DFT results

r2SCAN-L run on CoPt4 (I4/mmm), +1.6% biaxial strain in the (001) plane finished: density of states within about 0.2 eV of the Fermi level = 1.386 states/eV per atom, spin polarisation near the Fermi level = -21.68 %, largest spin moment on one atom = 2.066 μB, mean in-plane stress, positive in tension = 4.252 GPa
DFT (PBEsol) run on CrCo3S4 (No. 215), +2% isotropic strain within the (001) plane (remark: doubtful: the average over energy may be far from the value at the Fermi level itself, and can even change the other way) finished: density of states within about 0.2 eV of the Fermi level = 0.882 states/eV per atom